Ho5AsS5 in C2/m by r²SCAN => E_form -2.3 eV/atom
Ti8Nb in P6/mmm, no. 191 by GGA-PBEsol => E_form 0.0 eV/atom